When monoclinic Sr2Pd2Si (C2/c) is calculated with r²SCAN, the Pd 4d PDOS per atom integrated over occupied states is 9.5, the centroid of the occupied Pd 4d PDOS (E_F = 0) is -3.37 eV, the Si 3p PDOS per atom integrated over occupied states is 3.4 and the centroid of the occupied Si 3p PDOS (E_F = 0) is -2.79 eV.

We ran r²SCAN on YIrPdSi2 (I-4m2) and found that its R at λ = 450 nm is 45 %, its R at λ = 550 nm is 54 %, its R at λ = 633 nm is 56 % and its R at λ = 650 nm is 58 %.

We ran r²SCAN on tetragonal La2CoGaSn (P4/mmm) and found that its theoretical band gap with SOC is 0.00 eV.

When tetragonal Ni4PtCu4 (I4/mmm) is calculated with r²SCAN, the first-neighbor distance r(Ni–Ni) is 2.47 Å, the first-neighbor distance r(Cu–Cu) is 2.50 Å and the nearest-neighbour Pt–Cu distance is 2.56 Å.

When MnZrO3 (R-3) is calculated with HSE06, the maximum magnitude of the atomic-sphere moment μ(Mn) is 4.24 μ_B.

When rhombohedral Mg4Pd3 (R-3) is calculated with r²SCAN, the mean atomic volume is 16 Å³ per atom.

When SrCa2Cu2 (Cmc21) is calculated with r²SCAN+rVV10, the density of electronic states at ε_F is 0.62 per eV per atom.

We ran r²SCAN on Cr2FeIr (Immm) and found that its ħω_p is 3.87 eV, its rms Fermi velocity ⟨v_F²⟩^(1/2) is 3.13 ×10⁵ m/s, its product of resistivity and mean free path is 11.7 ×10⁻¹⁶ Ω m², its minimum plasma frequency is 2.61 eV, its plasma frequency along the direction where it is highest is 4.78 eV and its ρ_0λ along the best axis is 7.43 ×10⁻¹⁶ Ω m².